Computed values

When IrTe2 [Pa-3] is calculated with r2SCAN meta-GGA, the NN Ir–Te separation is 2.68 Å.

When CaMgSi [P-62m] is calculated with r2SCAN meta-GGA, the NN Mg–Si separation is 2.77 Å and the NN Ca–Si separation is 3.08 Å.

We ran r2SCAN+rVV10 on BaYAlS4 [P2_1/m] and found that its NN Al–S separation is 2.20 Å, its NN Y–S separation is 2.73 Å and its NN Ba–S separation is 3.00 Å.

When Ca8Au3As2 [Cmmm] is calculated with r2SCAN meta-GGA, the NN Ca–As separation is 3.05 Å and the NN Ca–Au separation is 3.08 Å.

When LaRuGe2 [P2_1/m] is calculated with r2SCAN meta-GGA, the NN Ru–Ge separation is 2.40 Å and the NN La–Ge separation is 3.11 Å.

When LaVSn3 [P6_3/mmc] is calculated with r2SCAN meta-GGA, the NN V–Sn separation is 2.74 Å and the NN La–Sn separation is 3.45 Å.

We ran r2SCAN meta-GGA on Ni5Rh2Pt5 [C2/m] and found that its NN Ni–Rh separation is 2.61 Å, its NN Ni–Pt separation is 2.62 Å and its shortest Pt–Pt distance is 2.64 Å.

When Sr3Au2Si4 [C2/m] is calculated with r2SCAN meta-GGA, the shortest Si–Si distance is 2.34 Å, the NN Au–Si separation is 2.45 Å and the NN Sr–Si separation is 3.34 Å.